Simulation summary

When Na2ZnGeTe4 [I-4, No. 82] is calculated with SCAN+rVV10, the atomic volume is 32 Å³ per atom. We ran DFT-PBEsol on Ta4Si3Ge [C2/m] and found that its ΔHf is -0.3 eV atom⁻¹. When Zr3PdPtNiAl3 [P-6, No. 174] is calculated with MACE-MPA-0 (machine-learned potential), the atomic volume is 17 Å³ per atom. When Hf2Ru [P4/mmm] (on the lattice of Ta2Ru) is calculated with GAM, the average DOS within approximately ±0.2 eV of the Fermi level is 0.785 states/eV per atom. We ran TASK on Hf2ScN [P6_3/mmc, No. 194] (-2.4% uniaxial strain parallel to [11-20]) and found that its average DOS within approximately ±0.2 eV of the Fermi level is 0.649 states/eV per atom. We ran DFT-PBEsol on LaLuCo2Si2 [Imma, No. 74] (+1.2% uniaxial strain parallel to [100]) and found that its wavenumber of the lowest-lying optical phonon at the Brillouin zone centre (negative if imaginary) is 91.01 cm⁻¹. When Ba3Ca [P-6m2, No. 187] is calculated with DFT-PBEsol (remark: doubtful), the room-temperature resistivity is 102 micro-ohm cm. We ran PET-OMat-S (machine-learned potential) on half-Heusler VRuSb [F-43m, No. 216] and found that its arithmetic mean of the Voigt and Reuss shear moduli is 38.08 GPa, its VRH Young's modulus is 105.6 GPa, its C11 is 214.7 GPa, its C12 is 126.0 GPa, its C44 is 34.39 GPa and its VRH Poisson's ratio is 0.387. When TaSi3Ge4 [Pm] is calculated with DFT-r2SCAN (remark: without LO-TO splitting), the highest optical phonon frequency at Γ is 442 cm⁻¹. We ran vdW-DF3-opt2 on SnSi2Ge2O9 [C2] and found that its mixing enthalpy with respect to C2 SnGe4O9 and C2 SnSi4O9 is -10.14 meV per atom. When InSb2O4Br [P4/mmm, No. 123] is calculated with DFT-r2SCAN, the ΔHf is -1.5 eV atom⁻¹. We ran DFT-PBEsol on AlGaPSb [Cc] (remark: doubtful) and found that its electron effective mass is 0.31 m0. When PtAg5 [P4/mmm] is calculated with rSCAN (remark: doubtful: it includes the strain energy of another functional's geometry), the ΔHf is 0.0 eV atom⁻¹. When La4Te3SeCl4 [Fmm2, No. 42] is calculated with HSE06+D3(BJ), the ΔHf is -2.2 eV atom⁻¹. When Rb3TaS2Se2 [Fmm2] is calculated with PET-OMAD-S (machine-learned potential), the ΔHf is -1.2 eV atom⁻¹. When TiNbSi2As2 [P4mm, No. 99] is calculated with WC, the atomic volume is 16 Å³ per atom. When HfWGa4 [F-43m] is calculated with PET-OMat-S (machine-learned potential), the bulk modulus B0 is 119 GPa. We ran mBEEF on CsKSe [F-43m, No. 216] and found that its electron effective mass is 0.37 m0. When NiAsTe [P3m1] is calculated with r²SCAN+rVV10 (remark: without LO-TO splitting), the highest optical phonon frequency at Γ is 245 cm⁻¹. When MoCo2 [Immm, No. 71] (+3% (001) biaxial strain) is calculated with DFT-r2SCAN, the longest center-to-vertex distance in the Co coordination polyhedron is 2.674 angstrom and the out-of-plane strain normal to (001) is -1.791 %. We ran rMS-RPBEl on ZrRh [Pnma] and found that its average DOS within approximately ±0.2 eV of the Fermi level is 0.522 states/eV per atom. When Y2Mn3NiGe4 [C222, No. 21] is calculated with DFT-r2SCAN (remark: doubtful: the cell isn't fully relaxed), the atomic volume is 17 Å³ per atom. When wurtzite boron nitride is calculated with HLE17, the computed bandgap is 6.7 eV. In the lab, BN (hexagonal (h-BN), P63/mmc) shows a band gap of 5.8 eV (reflection). When Li4AgI5 [R3m, No. 160] is calculated with PBE0-1/3, the computed minimum direct band gap is 5.010 eV. When LaHfC [Pmmn] is calculated with DFT-PBEsol, the ΔHf is -0.4 eV atom⁻¹. When SrCoRuGe2 [I-4m2, No. 119] is calculated with DFT-r2SCAN, the average DOS within approximately ±0.2 eV of the Fermi level is 0.491 states/eV per atom, the isotropically averaged Drude plasma energy is 3.382 eV, the in-plane Drude plasma frequency is 2.846 eV, the intraband plasma frequency ωp (E ∥ c) is 4.257 eV, the direction-averaged ρλ is 18.30 10⁻¹⁶ Ω m² and the ρ0λ within the basal plane is 23.44 10⁻¹⁶ Ω m². We ran DFT (LDA) on Cd3Zn3S2Se4 [P3m1, No. 156] and found that its atomic volume is 24 Å³ per atom. We ran DFT-r2SCAN on LaIrGaN [P4/nmm, No. 129] (using the LaPtGaN cell parameters) and found that its average DOS within approximately ±0.2 eV of the Fermi level is 0.350 states/eV per atom. We ran DFT-PBEsol on RuGa2Al6 [P-62m, No. 189] (remark: without LO-TO splitting) and found that its highest optical phonon frequency at Γ is 331 cm⁻¹. When titanium monocarbide [I4/mmm, No. 139] is calculated with PBEsol+DMFT, the maximum dynamically screened moment of a d shell in the paramagnetic state is 0.032 Bohr magnetons, the maximum equal-time d-shell moment is 1.484 Bohr magnetons and the quasiparticle mass renormalization is 1.038. We ran DFT-HSE06 on Ru2W3CN4 [P3m1, No. 156] and found that its maximum local spin moment is 1.507 Bohr magnetons. We ran DFT-PBEsol on VWRhNi [Pmmm, No. 47] and found that its transverse sound velocity vt of the polycrystalline aggregate is 3.137 km s⁻¹ and its Debye temperature from elastic constants is 443.9 K.